Simulation summary

r2SCAN+rVV10 predicts that a Cl atom (bonded to In, and to Hf of the surface) of intact adsorbed InCl3 on amorphous HfO2 with 6.7 OH groups/nm² (adsorption density 0.84 nm⁻²) (remark: one small patch, and a learned potential made the glass) has a bond length Cl-In of 2.58 Å, a bond length Cl-Hf (to the surface) of 2.67 Å and a height above the adsorbate-free surface's top heavy atom of -0.5 Å.